DFT results

CdClI (C2/m, monoclinic)
functional: DFT (LDA)
computed electronic band gap: 2.20 eV

Mn₃Sn₂ (Pnma, orthorhombic), +5.4% shear strain between [100] and [010]
functional: PBEsol+DMFT
computed electronic band gap: 0.00 eV

NaNCO (Cmcm, orthorhombic), on the lattice of AgNCO
functional: GW (G0W0 from r2SCAN)
computed electronic band gap: 8.37 eV

CrPd3 (I4/mmm), -1.6% biaxial strain in the (001) plane
functional: PBEsol+SOC
computed electronic band gap: 0.00 eV

SrAg₂F₈ (I422, tetragonal)
functional: DFT (r2SCAN)
computed electronic band gap: 1.89 eV

Ir3Co (I4/mmm), +1% uniaxial strain along [001]
functional: DFT (r2SCAN)
computed electronic band gap: 0.00 eV

InB₃N₄ (Amm2, orthorhombic), +1.5% biaxial strain in the (010) plane
functional: B1WC
computed electronic band gap: 1.99 eV

ordered PtSe₀.₁₂₅S₀.₈₇₅ (P1, triclinic), +1.6% uniaxial strain along [010]
functional: DFT (r2SCAN)
computed electronic band gap: 0.32 eV

fluorite-type NpH₂, +2.4% biaxial strain in the (001) plane
functional: DFT (PBEsol)
remark: not the ground state
computed electronic band gap: 0.00 eV

V₂Ta₃Si₄ (P2₁/c, monoclinic)
functional: HSE12+SOC
computed electronic band gap: 0.00 eV

Nb5CoZn4 (P4/mmm)
functional: hybrid DFT (HSE06)
computed electronic band gap: 0.00 eV

RuNi₂Cu₂Al₅ (P4mm, tetragonal)
functional: DFT (PBEsol)
computed electronic band gap: 0.00 eV

IrCo₆Ni₅ (Cmmm, orthorhombic), +1.5% uniaxial strain along [001]
functional: HISS
computed electronic band gap: 0.00 eV

ZnSnS (P3m1), on the lattice of HgSnS
functional: HSEsol
computed electronic band gap: 0.00 eV

TaMoS₂Se₂, 2D sheet
functional: DFT (PBEsol)
computed electronic band gap: 0.00 eV

Cs₂Hg₂Br₂I₃Cl (Pm, monoclinic), -0.8% uniaxial strain along [001]
functional: RS-DDH
computed electronic band gap: 4.03 eV

BaIr2Tl5 (Immm), at 3 GPa
functional: DFT (PBEsol)
computed electronic band gap: 0.00 eV

KNa₂YCl₆ (R3, rhombohedral)
functional: hybrid DFT (HSE06)
computed electronic band gap: 6.83 eV

PtO₂, 2D sheet
functional: HSE06@PBE
computed electronic band gap: 3.29 eV

C₆H₁₆O₁₄ (P1̄, triclinic), at 8 GPa
functional: TASK
computed electronic band gap: 7.25 eV

ZnY₂Pd₃ (P4/mmm, tetragonal), +2% biaxial strain in the (001) plane, other dimensions held
functional: SG4
computed electronic band gap: 0.00 eV

CoNiSi₄ (Pmmn, orthorhombic)
functional: LAK
computed electronic band gap: 0.00 eV

KLiSn₄I₁₀ (I422, tetragonal)
functional: DFT (PBEsol)
computed electronic band gap: 1.26 eV

FeRuO₄ (Imm2, orthorhombic)
functional: DFT (r2SCAN)
remark: doubtful: the cell isn't fully relaxed
computed electronic band gap: 0.00 eV